{"formula": "rutile hafnium(IV) oxide", "xc": "DD-RSH-CAM with spin-orbit coupling", "calculated difference between the lowest direct and fundamental band gaps (E_dir − E_g) in DD-RSH-CAM [eV]": 0.00}
{"formula": "orthorhombic Cl8K6Mg", "sg": "Cmce", "xc": "DD-RSH-CAM", "calculated difference between the lowest direct and fundamental band gaps (E_dir − E_g) in DD-RSH-CAM [eV]": 0.00}
{"formula": "triclinic BeHgSe5Zn3", "sg": "P1", "xc": "DD-RSH-CAM with spin-orbit coupling", "calculated difference between the lowest direct and fundamental band gaps (E_dir − E_g) in DD-RSH-CAM [eV]": 0.00}
{"formula": "MgBeO2", "sg": "I-42d", "xc": "DD-RSH-CAM", "calculated difference between the lowest direct and fundamental band gaps (E_dir − E_g) in DD-RSH-CAM [eV]": 0.00}
{"formula": "hexagonal HP3Sr5", "sg": "P63/mcm", "xc": "DD-RSH-CAM with spin-orbit coupling", "calculated difference between the lowest direct and fundamental band gaps (E_dir − E_g) in DD-RSH-CAM [eV]": 0.10}
{"formula": "cubic TiO2 (titanium(IV) oxide)", "sg": "Fd-3m", "xc": "DD-RSH-CAM", "calculated difference between the lowest direct and fundamental band gaps (E_dir − E_g) in DD-RSH-CAM [eV]": 0.00}
{"formula": "tetragonal Br4SSeTl8", "sg": "I-4", "xc": "DD-RSH-CAM with spin-orbit coupling", "calculated difference between the lowest direct and fundamental band gaps (E_dir − E_g) in DD-RSH-CAM [eV]": 0.08}
{"formula": "Ba7Cd2Zn4Hf4O21", "sg": "Cm", "xc": "DD-RSH-CAM with spin-orbit coupling", "calculated difference between the lowest direct and fundamental band gaps (E_dir − E_g) in DD-RSH-CAM [eV]": 0.10}
{"formula": "NaVCl6", "sg": "C2/c", "xc": "DD-RSH-CAM", "calculated difference between the lowest direct and fundamental band gaps (E_dir − E_g) in DD-RSH-CAM [eV]": 0.00}
{"formula": "rhombohedral TlBO2 (thallium(I) metaborate)", "sg": "R-3", "xc": "DD-RSH-CAM with spin-orbit coupling", "calculated difference between the lowest direct and fundamental band gaps (E_dir − E_g) in DD-RSH-CAM [eV]": 0.09}
{"formula": "orthorhombic GeInPSi", "sg": "Pmn21", "xc": "DD-RSH-CAM with spin-orbit coupling", "calculated difference between the lowest direct and fundamental band gaps (E_dir − E_g) in DD-RSH-CAM [eV]": 0.00}
{"formula": "monoclinic CuSbS2 (copper antimony disulphide)", "sg": "C2/c", "xc": "DD-RSH-CAM with spin-orbit coupling", "calculated difference between the lowest direct and fundamental band gaps (E_dir − E_g) in DD-RSH-CAM [eV]": 0.01}
{"formula": "monoclinic ordered Cs2Te1.5S1.5", "sg": "P21", "xc": "DD-RSH-CAM with spin-orbit coupling", "calculated difference between the lowest direct and fundamental band gaps (E_dir − E_g) in DD-RSH-CAM [eV]": 0.08}
{"formula": "RbLaIn4I8", "sg": "I-4", "xc": "DD-RSH-CAM with spin-orbit coupling", "calculated difference between the lowest direct and fundamental band gaps (E_dir − E_g) in DD-RSH-CAM [eV]": 0.16}
{"formula": "B3 beryllium telluride", "xc": "DD-RSH-CAM with spin-orbit coupling", "calculated difference between the lowest direct and fundamental band gaps (E_dir − E_g) in DD-RSH-CAM [eV]": 1.76}
{"formula": "triclinic Hf2HgO12Sr3Zr2", "sg": "P1", "xc": "DD-RSH-CAM with spin-orbit coupling", "calculated difference between the lowest direct and fundamental band gaps (E_dir − E_g) in DD-RSH-CAM [eV]": 0.02}
{"formula": "monoclinic AlF7Mg2", "sg": "C2/m", "xc": "DD-RSH-CAM", "calculated difference between the lowest direct and fundamental band gaps (E_dir − E_g) in DD-RSH-CAM [eV]": 0.44}
{"formula": "rhombohedral O6Rh3Sc", "sg": "R3", "xc": "DD-RSH-CAM with spin-orbit coupling", "calculated difference between the lowest direct and fundamental band gaps (E_dir − E_g) in DD-RSH-CAM [eV]": 0.08}
{"formula": "monoclinic AlVO4 (aluminium orthovanadate)", "sg": "C2/m", "xc": "DD-RSH-CAM", "calculated difference between the lowest direct and fundamental band gaps (E_dir − E_g) in DD-RSH-CAM [eV]": 0.07}
{"formula": "CuBS2", "sg": "R3c", "xc": "DD-RSH-CAM with spin-orbit coupling", "calculated difference between the lowest direct and fundamental band gaps (E_dir − E_g) in DD-RSH-CAM [eV]": 0.07}
{"formula": "monoclinic BaGaO5ScSr", "sg": "C2", "xc": "DD-RSH-CAM with spin-orbit coupling", "calculated difference between the lowest direct and fundamental band gaps (E_dir − E_g) in DD-RSH-CAM [eV]": 0.00}
{"formula": "wurtzite carborundum", "xc": "DD-RSH-CAM", "calculated difference between the lowest direct and fundamental band gaps (E_dir − E_g) in DD-RSH-CAM [eV]": 1.86}
{"formula": "tetragonal F2H4MgSr2", "sg": "I4/mmm", "xc": "DD-RSH-CAM with spin-orbit coupling", "calculated difference between the lowest direct and fundamental band gaps (E_dir − E_g) in DD-RSH-CAM [eV]": 1.74}
{"formula": "NaVO3", "sg": "Cc", "xc": "DD-RSH-CAM", "calculated difference between the lowest direct and fundamental band gaps (E_dir − E_g) in DD-RSH-CAM [eV]": 0.00}